[G0W0@r2SCAN (with r2SCAN's spin-orbit coupling added)] MgBeTe2 in I-42d: calculated Eg^dir (G0W0+SOC) = 3.27 eV, lowest direct bandgap relative to the fundamental bandgap (one-shot GW with spin-orbit interaction) = 0.00 eV
[G0W0@r2SCAN (with r2SCAN's spin-orbit coupling added)] Ca3As2O6 in R-3: calculated Eg^dir (G0W0+SOC) = 6.01 eV, lowest direct bandgap relative to the fundamental bandgap (one-shot GW with spin-orbit interaction) = 0.23 eV
[G0W0@r2SCAN (with r2SCAN's spin-orbit coupling added)] Rb4ZnP2 in R-3m: calculated Eg^dir (G0W0+SOC) = 2.08 eV, lowest direct bandgap relative to the fundamental bandgap (one-shot GW with spin-orbit interaction) = 0.13 eV
[G0W0@r2SCAN (with r2SCAN's spin-orbit coupling added)] Cd5Te4S in R3m: calculated Eg^dir (G0W0+SOC) = 1.15 eV, lowest direct bandgap relative to the fundamental bandgap (one-shot GW with spin-orbit interaction) = 0.00 eV
[G0W0@r2SCAN (with r2SCAN's spin-orbit coupling added)] MoO2F2 in R32: calculated Eg^dir (G0W0+SOC) = 6.32 eV, lowest direct bandgap relative to the fundamental bandgap (one-shot GW with spin-orbit interaction) = 0.37 eV
[G0W0@r2SCAN (with r2SCAN's spin-orbit coupling added)] rutile HfO2: calculated Eg^dir (G0W0+SOC) = 6.23 eV, lowest direct bandgap relative to the fundamental bandgap (one-shot GW with spin-orbit interaction) = 0.00 eV
[G0W0@r2SCAN (with r2SCAN's spin-orbit coupling added)] BiSbS3 in Pnma: calculated Eg^dir (G0W0+SOC) = 1.51 eV, lowest direct bandgap relative to the fundamental bandgap (one-shot GW with spin-orbit interaction) = 0.08 eV
[G0W0@r2SCAN (with r2SCAN's spin-orbit coupling added)] Zn2SiS2 in Imm2: calculated Eg^dir (G0W0+SOC) = 2.75 eV, lowest direct bandgap relative to the fundamental bandgap (one-shot GW with spin-orbit interaction) = 0.14 eV
[G0W0@r2SCAN (with r2SCAN's spin-orbit coupling added)] ordered Hg0.5Zn0.5Te in I-42d: calculated Eg^dir (G0W0+SOC) = 0.86 eV, lowest direct bandgap relative to the fundamental bandgap (one-shot GW with spin-orbit interaction) = 0.00 eV
[G0W0@r2SCAN (with r2SCAN's spin-orbit coupling added)] MgIn2SiP4 in I-4: calculated Eg^dir (G0W0+SOC) = 2.23 eV, lowest direct bandgap relative to the fundamental bandgap (one-shot GW with spin-orbit interaction) = 0.00 eV
[G0W0@r2SCAN (with r2SCAN's spin-orbit coupling added)] defect chalcopyrite CdAl2S4 in I-4: calculated Eg^dir (G0W0+SOC) = 4.71 eV, lowest direct bandgap relative to the fundamental bandgap (one-shot GW with spin-orbit interaction) = 0.04 eV